DFT results

an m-HfO₂ (111) slab in vacuum (P21/c, 5 cation layers) (after adsorption of 1 H₂O per 49 Å² on each of the two surfaces) was studied in r2SCAN+rVV10 (remark: not checked against measurements), where its surface stress f along the 7.26 Å cell axis (f > 0 for tension) equals 4.46 N/m, its surface stress perpendicular to the 7.26 Å cell edge (tensile positive) equals 1.50 N/m and its magnitude of the surface shear stress along the 7.26 Å cell edge equals 0.84 N/m.